Computed values

Calculations on Sr$_{2}$CaPbS$_{4}$ (space group #10) with r2SCAN meta-GGA yield an orientationally averaged effective hole mass (harmonic average) of 0.636 m₀.